| Compound | Space group | System | Functional | Remark | Result |
|---|---|---|---|---|---|
| monoclinic hafnium oxide | P21/c | Sn replacing Hf paired with In replacing Hf, defect charge of -1 | r2SCAN | - | net atomic charge from Bader analysis for one O atom 3.5 Å from the center of the defect -1.29 e; net atomic charge from Bader analysis for one O atom 3.6 Å from the center of the defect -1.28 e; average Bader charge of 2 Hf atoms 4.0 Å from the defect center 2.64 e; net atomic charge from Bader analysis for one Hf atom 4.7 Å from the center of the defect 2.64 e; net atomic charge from Bader analysis for one Hf atom 5.1 Å from the center of the defect 2.63 e |
| Si(100)-(2×1), with one H on each dimer atom | - | reaction Si-H* + Sn(iPr)(NMe2)3 → Si-Sn(iPr)(NMe2)2* + HNMe2 (ligand exchange on a hydrogen-ended surface), 1.18 nm² cell | rev-vdW-DF2//r2SCAN+rVV10 | not checked against measurements | forward barrier from the adsorbed state 0.30 eV; transition-state energy relative to the separated reactants -0.39 eV; reverse barrier height measured from the adsorbed product state 0.25 eV |
| hydroxylated alpha-phase Al2O3 (0001) with 15.3 × 10¹⁴ bridging OH groups per cm² | - | Al atom (in C4H13AlNO; bonded to H, O and N, and to 3 O of the surface) of the adsorbed product of the step O-AlH2(NEtMe2)* + H2O → O-AlH(OH)(NEtMe2)* + H2 (earlier: AlH3(NEtMe2) binds at O-H and loses H as H2), coverage 0.73 × 10¹⁴ cm⁻² | HSE06 ΔSCF on r2SCAN+rVV10 geometries | not checked against measurements; the product may have lower forms | core-level Al 2p3/2 binding-energy shift (relative to Al bonded to 3 H and N in gaseous AlH3(NEtMe2)) -1.05 eV |
| clean β-Si3N4(10-10) surface | - | N atom (in C2H6N; bonded to 2 C, and to Si of the surface) of reacted Hf(NMe2)4 (split into C6H17HfN3 (on N and Si), H (on N) and C2H6N (on Si)), coverage 0.76 × 10¹⁴ cm⁻² | HSE06 ΔSCF on r2SCAN+rVV10 geometries | not checked against measurements; other products may be lower | N 1s core-level shift with respect to N bound to 2 C and Hf in gas-phase Hf(NMe2)4 1.72 eV |